Calculated properties

At the HSE06 level, YRh2B2C (I4/mmm) (remark: without LO-TO splitting) shows a top optical phonon of 1287 cm-1. At the SevenNet-0 (machine-learned potential) level, tetragonal C2MoSi (P-4m2) (under 2.5 GPa pressure) (remark: without LO-TO splitting) shows a top optical phonon of 697 cm-1. At the PET-OMat-S (machine-learned potential) level, TiCo2CuAl2 (Amm2) (remark: without LO-TO splitting) shows a top optical phonon of 331 cm-1. According to SOGGA11, orthorhombic B2NP (Pmn21) (remark: without LO-TO splitting) has a top optical phonon of 1003 cm-1. According to LDA, L21 CuNi2Sn (remark: without LO-TO splitting) has a top optical phonon of 233 cm-1. According to SevenNet-0 (machine-learned potential), trigonal AgAuCl6 (P312) (remark: without LO-TO splitting) has a top optical phonon of 233 cm-1. At the EAM (force field) level, orthorhombic AlCoPt3Ti3 (C222) (remark: without LO-TO splitting) shows a top optical phonon of 335 cm-1. According to GFN1-xTB (tight binding), tetragonal Be4MgTe5 (I-4m2) (remark: without LO-TO splitting) has a top optical phonon of 647 cm-1. According to PBEsol+D3, hexagonal AsBrSe (P63mc) (remark: without LO-TO splitting) has a top optical phonon of 272 cm-1. According to PET-MAD-S 1.6+D3(BJ) (machine-learned potential), trigonal AgLuMo2O8 (P-3m1) (remark: without LO-TO splitting) has a top optical phonon of 940 cm-1. At the PET-OMat-S (machine-learned potential) level, tetragonal AgAl4NiRu2 (P4mm) (remark: without LO-TO splitting) shows a top optical phonon of 361 cm-1. According to PET-OMat-S (machine-learned potential), tetragonal C4H12Cl2CoN20 (P4nc) (under 8 GPa pressure) (remark: without LO-TO splitting) has a top optical phonon of 3500 cm-1.